* FeLiGe<sub>2</sub>O<sub>6</sub> (#15): r2SCAN+U maximum phonon frequency 897 cm⁻¹, highest zone-centre LO frequency 895 cm⁻¹, DOS-weighted average phonon frequency ω<sub>av</sub> 400 cm⁻¹, Debye temperature Θ<sub>D</sub> based on the mean phonon frequency ⟨ω⟩ 768 K, largest gap in the phonon spectrum 86 cm⁻¹, vibrational energy at 0 K 74.4 meV per atom
* silica (SiO<sub>2</sub>) (#20): DFT (r2SCAN) highest thickness-shear piezoelectric coupling K² 0.5 %, highest transverse thin-film piezoelectric coefficient e<sub>31</sub>,f 0.13 C/m², largest piezoelectric energy harvesting (PEH) figure of merit 0.5 GPa
* silver copper sulfide (AgCuS) (#62): DFT (r2SCAN) root-mean-square displacement of sulfur atoms along a at 298 K 0.130 Å, RMS atomic displacement (S, b axis, 298 K) 0.119 Å, rms vibrational amplitude of sulfur in the c direction at 298 K 0.116 Å
* CrTiTaO<sub>6</sub> (chromium titanium tantalum oxide) (#102): r2SCAN+U one-dimensional r.m.s. amplitude of vibration of chromium atoms at 0 K 0.035 Å, one-dimensional r.m.s. amplitude of vibration of titanium atoms at 0 K 0.041 Å, one-dimensional r.m.s. amplitude of vibration of tantalum atoms at 0 K 0.030 Å, one-dimensional r.m.s. amplitude of vibration of oxygen atoms at 0 K 0.052 Å
* BeNa<sub>2</sub>GeO<sub>4</sub> (#14): DFT (r2SCAN) distance between the nearest beryllium and oxygen atoms 1.61 Å, distance between the nearest germanium and oxygen atoms 1.73 Å, distance between the nearest sodium and oxygen atoms 2.27 Å
* matlockite-type strontium fluorochloride (#129): DFT (r2SCAN) E<sub>f</sub> -3.61 eV atom⁻¹
* C<sub>2</sub>H<sub>8</sub>ONI (#2): r2SCAN+rVV10 centroid of the C-projected phonon DOS 818 cm⁻¹, centroid of the H-projected phonon DOS 1720 cm⁻¹, centroid of the O-projected phonon DOS 437 cm⁻¹, centroid of the N-projected phonon DOS 699 cm⁻¹, centroid of the I-projected phonon DOS 57 cm⁻¹
* RhIn<sub>7</sub>GeO<sub>8</sub> (#216): r2SCAN+SOC (remark: The undoped crystal's own electrons and holes change the coefficient by 10 μV/K or more up to 10¹⁹ per cm³ at 900 K, and the second set's often at heavier doping and lower temperature too. Those values hang on the gap, and on giving electrons and holes the same relaxation time. r2SCAN usually makes a gap too narrow. HSE06 gives these bands a gap of 1.66 eV; The holes are so heavy that they may hop rather than move in bands, which the calculation assumes) thermopower S (undoped, T = 900 K) -498 uV/K